First-principles data

With OFR2, we obtain for Sc₆NiPt₃Cu₆ [P6̄] (at 6 GPa) a density of states within about 0.4 eV of the Fermi level of 0.666 states/eV per atom.